DFT results

r2SCAN predicts that a neutral Au vacancy (next to 8 Au and 4 V) in VAu6Ag in P4/mmm (32-atom cell) has a mean outward displacement of first-shell atoms from the defect site of -0.065 angstrom and a maximum host-atom displacement of 0.084 angstrom.

r2SCAN predicts that a neutral niobium antisite on the hafnium site (NbHf) in HfZr₃NbN₅ in I4mm, no. 107 (50 atoms/cell) (remark: doubtful: the cells may differ in a second way, such as a distortion that only some of them made, so their differences needn't come from the stated change) has a mean outward displacement of first-shell atoms from the defect site of 0.054 angstrom and a maximum host-atom displacement of 0.129 angstrom.

r2SCAN predicts that a neutral In-on-P antisite (next to 1 Al, 1 Ga and 2 In) in InGaAlP3 in Pm (24-atom cell) has a mean outward displacement of first-shell atoms from the defect site of 0.178 angstrom and a maximum host-atom displacement of 0.327 angstrom.

r2SCAN+D3(BJ) predicts that a neutral I vacancy (site 1 of 3) in Mg2BrI3 in Pm (24-atom cell) has a mean outward displacement of first-shell atoms from the defect site of -0.094 angstrom and a maximum host-atom displacement of 0.153 angstrom.

r2SCAN predicts that a neutral tin vacancy (VSn) (site 1 of 3) in La₂AgAu₃Sn₄ in P-4m2, no. 115 (30 atoms/cell) has a mean outward displacement of first-shell atoms from the defect site of 0.015 angstrom and a maximum host-atom displacement of 0.168 angstrom.

r2SCAN predicts that a neutral yttrium vacancy (VY) in LaY₂In₆ in P6/mmm, no. 191 (27 atoms/cell) has a mean outward displacement of first-shell atoms from the defect site of -0.065 angstrom and a maximum host-atom displacement of 0.102 angstrom.

r2SCAN gives a neutral nickel antisite on the copper site (NiCu) in SrNiCuSi in P-6m2, no. 187 (32 atoms/cell) a mean outward displacement of first-shell atoms from the defect site of -0.022 angstrom and a maximum host-atom displacement of 0.076 angstrom.

r2SCAN gives a neutral sulfur vacancy (VS) (site 1 of 2) in AgAuS₂ in P2₁/c, no. 14 (32 atoms/cell) a mean outward displacement of first-shell atoms from the defect site of -0.219 angstrom and a maximum host-atom displacement of 0.788 angstrom.

r2SCAN gives a neutral silver vacancy (VAg) (6-fold site) in Ca₆Ag₁₆N in Im-3m, no. 229 (46 atoms/cell) a mean outward displacement of first-shell atoms from the defect site of -0.079 angstrom and a maximum host-atom displacement of 0.084 angstrom.

r2SCAN predicts that a neutral tantalum vacancy (VTa) (next to 3 Mo and 11 Ta) in Ta₇Mo in R-3m, no. 166 (32 atoms/cell) (remark: doubtful: the result may have an error that comes from the set-up or the analysis) has a mean outward displacement of first-shell atoms from the defect site of -0.032 angstrom.

r2SCAN gives a neutral aluminum antisite on the silicon site (AlSi) in La₃PdAl₃Si₂ in P31m, no. 157 (27 atoms/cell) a mean outward displacement of first-shell atoms from the defect site of 0.018 angstrom and a maximum host-atom displacement of 0.086 angstrom.

r2SCAN predicts that a neutral titanium antisite on the antimony site (TiSb) in Ti₂TaSb in P4₂/mmc, no. 131 (32 atoms/cell) has a mean outward displacement of first-shell atoms from the defect site of -0.063 angstrom and a maximum host-atom displacement of 0.078 angstrom.

r2SCAN gives a neutral iridium vacancy (Vac_Ir) (site 1 of 2) in VMoIr₆ in P-6m2, no. 187 (24 atoms/cell) a mean outward displacement of first-shell atoms from the defect site of -0.025 angstrom and a maximum host-atom displacement of 0.069 angstrom.

HSE06 gives a neutral barium antisite on the calcium site (BaCa) in BaCa₂Br₆ in P-31m, no. 162 (27 atoms/cell) a mean outward displacement of first-shell atoms from the defect site of 0.256 angstrom and a maximum host-atom displacement of 0.285 angstrom.

r2SCAN predicts that a neutral sodium vacancy (VNa) in CsNa₂CuO₂ in I4/mmm, no. 139 (30 atoms/cell) has a mean outward displacement of first-shell atoms from the defect site of 0.224 angstrom and a maximum host-atom displacement of 0.597 angstrom.

r2SCAN predicts that a neutral Al-on-Au antisite in Mg3Y3Au2Al in P-62m (27-atom cell) has a mean outward displacement of first-shell atoms from the defect site of 0.037 angstrom and a maximum host-atom displacement of 0.070 angstrom.